Task: estimate the RPBE on rescaled PBEsol geometries result for an unsupported (110) film with a thickness of 1.1 nm, made of cobalt (space group Fm-3m) (number of atomic layers N = 9) (remark: a lower magnetic state may have been missed).
Answer: largest atomic moment, m_max 1.87 μ_B, lowest site magnetic moment (largest moment taken as positive) 1.68 μ_B and net magnetic moment per 9-atom cell (sum of atomic moments) 15.66 μ_B

Task: estimate the r2SCAN meta-GGA result for cleavage along a (111) plane decorated with Li interstitials in carbon (space group Fd-3m) (lithium sheet concentration 4.56/nm², equivalent to 1 in every 4 primitive planar cells, neutral supercell, split at an interlayer distance of 1.54 Å).
Answer: maximum atomic moment m_max at a rigid cleavage opening of 0.45 Å 0.32 μ_B, maximum atomic moment m_max at a rigid cleavage opening of 0.53 Å 0.33 μ_B, maximum atomic moment m_max at a rigid cleavage opening of 0.65 Å 0.33 μ_B, maximum atomic moment m_max at a rigid cleavage opening of 0.9 Å 0.41 μ_B, maximum atomic moment m_max at a rigid cleavage opening of 1.4 Å 0.48 μ_B and maximum atomic moment m_max at a rigid cleavage opening of 2.2 Å 0.52 μ_B

Q: What does PBEsol on rescaled r2SCAN geometries give for a freestanding nanowire (growth direction [001], diameter 0.76 nm) of dinickel silicide (space group Pnma) (30 atoms/cell, cell formula Ni20Si10)?
A: The largest atomic moment, m_max is 0.16 μ_B, the lowest site magnetic moment (largest moment taken as positive) is 0.00 μ_B and the net magnetic moment per 30-atom cell (sum of atomic moments) is 1.10 μ_B.

Task: estimate the RPBE on rescaled r2SCAN geometries result for an unsupported (10-11) film with a thickness of 0.43 nm, made of tantalum disilicide (space group P6_222) (11 atomic layers, symmetric Si termination, as-cut d12 = 0.67 Å to the subsurface Si layer) (remark: functionals differ widely on its moments).
Answer: largest atomic moment, m_max 0.26 μ_B, lowest site magnetic moment (largest moment taken as positive) 0.00 μ_B and net magnetic moment per 11-atom cell (sum of atomic moments) 0.38 μ_B

Q: What does RPBE on rescaled r2SCAN geometries give for a freestanding nanowire (growth direction [100], diameter 0.57 nm) of ditungsten nitride (space group I4_1/amd) (9 atoms/cell, cell formula W6N3) (remark: partly reconstructed from the ideal cut)?
A: The largest atomic moment, m_max is 0.22 μ_B, the lowest site magnetic moment (largest moment taken as positive) is -0.06 μ_B and the net magnetic moment per 9-atom cell (sum of atomic moments) is 0.52 μ_B.

Q: What does PBEsol on rescaled r2SCAN geometries give for a freestanding nanowire (growth direction [111], diameter 0.43 nm) of hafnium nitride (space group Fm-3m) (10 atoms/cell, cell formula Hf5N5)?
A: The largest atomic moment, m_max is 0.19 μ_B, the lowest site magnetic moment (largest moment taken as positive) is -0.02 μ_B and the net magnetic moment per 10-atom cell (sum of atomic moments) is 0.60 μ_B.

Task: estimate the r2SCAN meta-GGA result for a freestanding nanowire (growth direction [2-1-10], diameter 1.56 nm) of tantalum nitride (space group P-6m2) (52 atoms/cell, cell formula Ta26N26) (remark: magnetic here, unlike the bulk, perhaps spuriously; another spin state competes).
Answer: largest atomic moment, m_max 0.49 μ_B, lowest site magnetic moment (largest moment taken as positive) -0.03 μ_B and net magnetic moment per 52-atom cell (sum of atomic moments) 2.48 μ_B

Q: What does r2SCAN meta-GGA give for a freestanding nanowire (growth direction [100], diameter 1.15 nm) of zirconium trialuminide (space group I4/mmm) (D0₂₃-type, 24 atoms per period along the axis, Al18Zr6) (remark: magnetic here, unlike the bulk, perhaps spuriously; functionals differ widely on its moments; another spin state competes)?
A: The largest atomic moment, m_max is 0.14 μ_B, the lowest site magnetic moment (largest moment taken as positive) is -0.01 μ_B and the net magnetic moment per 24-atom cell (sum of atomic moments) is 0.43 μ_B.